DFT results

Co3Ti2Si (P-3m1)
functional: PET-OMat-S (machine-learned potential)
cell volume per atom: 12.4 Å³/atom

Ga3B3P2Sb4 (Cm)
functional: r2SCAN
mean B-site bond distance (CN = 4): 2.217 Å

C18H15IF3NO (P1)
functional: SevenNet-l3i5+D3(BJ) (machine-learned potential)
arithmetic mean of the Voigt and Reuss shear moduli: 4.33 GPa
VRH-averaged elastic modulus E: 11.52 GPa
Poisson's ratio (Voigt–Reuss–Hill average): 0.331

Ga4Al3InAs6Sb2 (Cm), -1.2% uniaxial strain along [100]
functional: HSE06
cell volume per atom: 24.9 Å³/atom